First-principles data

| formula | system | method | remark | result |
|---|---|---|---|---|
| a-InGaZnO4 model prepared by cooling at 270 K/ps | O atom (bonded to 2 In and 1 Ga; 2.73 Å from the defect) at an O vacancy holding two H (charge 0; as two H on metals; the missing O was bonded to 2 In and 2 Ga; nearest metals Ga at 1.8 Å, In at 2.1 Å, Ga at 2.4 Å, In at 2.5 Å and In at 3.6 Å) | r2SCAN | not checked against measurements; a learned potential made the glass; with the core hole its sign may differ | initial-state chemical shift of the O 1s binding energy from its mean in the defect-free film 0.28 eV; ΔE_B(O 1s, initial state) with respect to the same site in the defect-free cell 0.02 eV |
| CO adsorbed on α-cristobalite SiO2(101) with 4.9 Si-CH3 per nm² | coverage 0.61 per nm², reacted: C2H3O (with CH3 from the surface, on Si) | r²SCAN+rVV10 | not checked against measurements; other products may be lower | reactive adsorption energy relative to the gas-phase molecule (negative = exothermic) -0.15 eV |